Q: What does r²SCAN give for In2ZrBr2I4 (C2/m) (remark: doubtful)?
A: The harmonic average of the effective mass of holes over crystal directions is 0.762 m_e.

Q: What does r²SCAN give for AgCuCdSiS4 (I-4)?
A: The harmonic average of the effective mass of holes over crystal directions is 0.588 m_e.

Q: What does r²SCAN give for Ge3Si3N8 (R3) (remark: doubtful)?
A: The harmonic average of the effective mass of holes over crystal directions is 1.454 m_e.

Q: What does AM05 give for MgSc2O4 (Cmce) (remark: doubtful)?
A: The harmonic average of the effective mass of holes over crystal directions is 2.101 m_e.

Task: estimate the DFT-LDA result for C12H16CdN2S8 (C2/m) (-0.8% biaxial strain in the (010) plane) (remark: doubtful).
Answer: harmonic average of the effective mass of holes over crystal directions 2.943 m_e

Task: estimate the SOGGA11 result for C4H5N3S (P-1) (remark: doubtful).
Answer: harmonic average of the effective mass of holes over crystal directions 5.313 m_e

Q: What does TASK give for Cs2InH5 (P4/mmm) (+2% uniaxial strain along [110], other dimensions held)?
A: The harmonic average of the effective mass of holes over crystal directions is 1.122 m_e.

Task: estimate the HSE result for AgCdAlTe3 (Cm) (+1.6% biaxial strain in the (001) plane, other dimensions held) (remark: doubtful).
Answer: harmonic average of the effective mass of holes over crystal directions 0.664 m_e

When P (black phosphorus, Cmce) at ambient pressure is measured, the hole mass is 0.166 m_e (single crystal, cyclotron mass, field perpendicular to bc plane, 10.4 meV, cyclotron resonance).
Task: estimate the SCAN+rVV10 result for P (R-3m) (at 4 GPa).
Answer: harmonic average of the effective mass of holes over crystal directions 0.763 m_e

Q: What does HLE17 give for MgZnPbTiO6 (R3)?
A: The harmonic average of the effective mass of holes over crystal directions is 1.741 m_e.

Task: estimate the BLYP result for Ca3Hf2S7 (I4/mmm) (remark: doubtful: the gap is so narrow that the bands may be inverted).
Answer: harmonic average of the effective mass of holes over crystal directions 0.668 m_e

Task: estimate the mBJ result for Cd4Mg2SeTe5 (Cm).
Answer: harmonic average of the effective mass of holes over crystal directions 0.384 m_e

Task: estimate the r²SCAN+D3(BJ) result for C3H6N8 (P-1) (-1% biaxial strain in the (001) plane) (remark: doubtful).
Answer: harmonic average of the effective mass of holes over crystal directions 2.582 m_e

Q: What does SCAN+rVV10 give for Pb2Cu2Cr2TeS5 (Pm) (remark: doubtful: the gap is so narrow that the bands may be inverted)?
A: The harmonic average of the effective mass of holes over crystal directions is 1.646 m_e.

Q: What does DFT-LDA give for Rb2ZnSnTe4 (I-42m) (-1.5% uniaxial strain along [001], other dimensions held)?
A: The harmonic average of the effective mass of holes over crystal directions is 0.672 m_e.

Q: What does HSE give for Cs2MnBr4 (I4/mmm) (remark: not the ground state)?
A: The harmonic average of the effective mass of holes over crystal directions is 0.552 m_e, the Hill-averaged shear modulus G_H is 6.95 GPa, the isotropic Young's modulus in the Voigt–Reuss–Hill (VRH) scheme is 18.10 GPa, the c11 is 28.77 GPa, the c12 is 7.73 GPa and the c13 is 9.15 GPa.